GGA-PBEsol predicts that In2PAs [P-4m2] (+6.75% shear strain between [001] and [100]) has a total energy per atom referenced to zero strain of 14.43 meV per atom and a τ_shear of 2.572 GPa.

SevenNet-l3i5+D3(BJ) (machine-learned potential) gives MgCd3S2Se2 [Cm] (biaxially strained by -3% in the (001) plane, cell otherwise fixed) a total energy per atom referenced to zero strain of 17.20 meV per atom and an average of the two in-plane principal stresses (tension taken as positive) of -3.734 GPa.

PET-OMat-S (machine-learned potential) predicts that PtNiCu2 [C2/m] (+1.5% biaxial strain in the (010) plane) has a total energy per atom referenced to zero strain of 5.306 meV per atom and an average of the two in-plane principal stresses (tension taken as positive) of 4.406 GPa.

GGA-PBE predicts that In3AlO6 [R3] (+1.2% biaxial strain in the (10-10) plane) has a total energy per atom referenced to zero strain of 2.527 meV per atom and an average of the two in-plane principal stresses (tension taken as positive) of 3.046 GPa.

MACE-MPA-0 (machine-learned potential) predicts that Pd2Au2In3Sn [Amm2] (+2.4% uniaxial strain along [001]) has a total energy per atom referenced to zero strain of 2.019 meV per atom and a uniaxial stress σ (positive in tension) of 1.290 GPa.

GGA-PBE predicts that cubic CsPbF3 [Pm-3m] (+1% uniaxial strain along [111]) has a total energy per atom referenced to zero strain of 0.165 meV per atom and a uniaxial stress σ (positive in tension) of 0.309 GPa.

Stillinger-Weber (force field) predicts that a two-dimensional crystal of WTe2 (tungsten telluride) (biaxial in-plane strain ε = -1%) has a total energy per atom referenced to zero strain of 2.428 meV per atom and an average in-plane stress (tensile positive) of -1.075 N/m.

PBE+D3 predicts that In3P2As [P3m1] ((0001) plane strained biaxially by +1%) has a total energy per atom referenced to zero strain of 2.050 meV per atom and an average of the two in-plane principal stresses (tension taken as positive) of 1.221 GPa.

PET-OMAD-S (machine-learned potential) gives HfGeSi4N8 [R3m] ((10-10) plane strained biaxially by -3%) a total energy per atom referenced to zero strain of 31.55 meV per atom and an average of the two in-plane principal stresses (tension taken as positive) of -18.67 GPa.

GGA-PBEsol predicts that HfZr3Se8 (hafnium zirconium selenide) [C2/m] (+2.4% axial strain along [100] at fixed cross-section) has a total energy per atom referenced to zero strain of 2.768 meV per atom and a uniaxial stress σ (positive in tension) of 1.515 GPa.

GGA-PBEsol predicts that KAlF4 [I-4m2] (+3% shear strain between [100] and [001]) has a total energy per atom referenced to zero strain of 0.643 meV per atom and a τ_shear of 0.429 GPa.

SevenNet-0 (machine-learned potential) predicts that α-Ta2C ((0001) plane strained biaxially by -2%) has a total energy per atom referenced to zero strain of 11.98 meV per atom and an average of the two in-plane principal stresses (tension taken as positive) of -6.748 GPa.

PBE+D3(BJ) gives BiSb3Te6 [R3m] (+0.5% biaxial strain in the (0001) plane) a total energy per atom referenced to zero strain of 0.306 meV per atom and an average of the two in-plane principal stresses (tension taken as positive) of 0.321 GPa.

rigid-ion Morse (force field) predicts that GeSiO4 [I-4] (+1.5% biaxial strain in the (001) plane) (remark: doubtful) has a total energy per atom referenced to zero strain of 2.779 meV per atom and an average of the two in-plane principal stresses (tension taken as positive) of 1.552 GPa.

rigid-ion Morse (force field) predicts that Ge3SiO8 [C2/m] (-2.4% axial strain along [100] at fixed cross-section) has a total energy per atom referenced to zero strain of 7.641 meV per atom and a uniaxial stress σ (positive in tension) of -11.44 GPa.

GGA-PBEsol gives BaSrTi2O6 [I4mm] (+1% biaxial strain in the (100) plane) a total energy per atom referenced to zero strain of 2.030 meV per atom and an average of the two in-plane principal stresses (tension taken as positive) of 2.853 GPa.